DFT results

Al on Zr's site next to Sc on Zr's site in monoclinic ZrO2 (P21/c) (charge -1, spin 1/2, about C1 symmetry, nucleus: Zr with 7 O at 2.05 to 2.31 Å, 2.31 Å from the atom with the most spin) was studied in r²SCAN on HSE06 geometries (remark: this charge is never the stable one; the isotropic part is numerically unsure by about 3 MHz; the isotropic part lacks core polarization; in a test radical the isotropic part was over 25% off the all-electron value), where its ⁹¹Zr isotropic hyperfine coupling constant equals 9.27 MHz.